Calculated properties

Calculations on Mo5P3 in P63/m with r2SCAN+rVV10 yield a net magnetization of 0.0 μB/atom.

Calculations on Ta2Zn4N in P-6 with DFT-r2SCAN yield an enthalpy of formation of -0.4 eV per atom.

With r2SCAN+rVV10, we obtain for Li2MgAs2 in C2/m (anion: As) a reaction energy for hydrolysis to AsH$_{3}$ of -1.47 eV per H₂O.

Calculations on K2Hg(TeO3)2 in P-1 with DFT-HSE06 yield a calculated smallest valence-to-conduction band separation at the same k-point of 4.21 eV and a calculated E$_{g}$ (with SOC) of 4.07 eV.

Calculations on trigonal YNb$_{3}$C$_{3}$ in P$\bar{3}$1m, no. 162 with DFT-r2SCAN yield an enthalpy of formation of -0.6 eV per atom.

Calculations on monoclinic CaSn(CO$_{3}$)$_{2}$ in P2$_{1}$/c, no. 14 with DFT-r2SCAN yield a volume of 13 Å³ per atom.

Calculations on trigonal aluminum orthovanadate in P3$_{1}$21, no. 152 with DFT-HSE06 yield a calculated smallest valence-to-conduction band separation at the same k-point of 5.16 eV, a crystallographic density D$_{x}$ of 2.34 g/cc and a ΔE vs. competing phases of 9 meV atom⁻¹.

With DFT-r2SCAN, we obtain for rhombohedral Ba$_{7}$Cu$_{3}$Nb$_{4}$O$_{21}$ in R3, no. 146 a calculated band gap E$_{g}$ of 0.5 eV.

With r2SCAN+rVV10, we obtain for Bi3O2SeSCl in I4mm a bulk modulus B of 65 GPa.

With DFT-r2SCAN, we obtain for the (110) surface of Cs2Sn2Se3 in P213 a surface energy γ of 0.1 J/m2.

Calculations on NaCaAs in P4/nmm with DFT-r2SCAN yield a volume of 25 Å³ per atom.

With DFT-HSE06, we obtain for triclinic Hg$_{3}$As$_{4}$O$_{12}$I$_{2}$ in P$\bar{1}$, no. 2 a calculated band gap E$_{g}$ of 2.2 eV.